compound  space group  case  theory  remark  result
As₅Ga₃In₄P₂  R3m, rhombohedral  neutral indium vacancy (site 2 of 4), calculated in a cell of 42 atoms  r2SCAN  -  average nearest-neighbor outward relaxation at the defect site -0.344 angstrom; greatest distance moved by any host atom 0.385 angstrom
Zn2OSe  I-42d  As substituting for Se, 1 in 8  sX-LDA  doubtful  calculated largest spacing between adjacent energy levels near the Fermi level 0.465 eV
Ni₁₂P₇U₂  P-6, hexagonal  -  PBEsol  -  spin polarization around the Fermi energy 27.96 %; maximum atom-resolved spin moment 1.521 μ_B
La4PtAu3Ge8  Cm  -  PET-MAD-S 1.6 (machine-learned potential)  -  ΔEf -0.76 eV/atom
ordered EuZn₂Si₁.₅Ge₀.₅  Amm2, orthorhombic  -  HSE06  -  density of states within about 0.4 eV of the Fermi energy 0.206 states/eV per atom; spin polarization around the Fermi energy 21.07 %; maximum atom-resolved spin moment 6.946 μ_B
Mo₂TaW  Immm, orthorhombic  (010) facet, t_film = 4.5 Å  PBEsol  -  density of states within about 0.2 eV of the Fermi energy 1.298 states/eV per atom
Hf₃Ni₂Ta  Fmm2, orthorhombic  neutral hafnium on the nickel site, calculated in a cell of 36 atoms  r2SCAN  -  average nearest-neighbor outward relaxation at the defect site 0.137 angstrom; greatest distance moved by any host atom 0.228 angstrom
Ir₇W  Fm-3m, cubic  neutral tungsten on the iridium site (next to 12 Ir), calculated in a cell of 32 atoms  OFR2  -  density of states within about 0.4 eV of the Fermi energy 0.747 states/eV per atom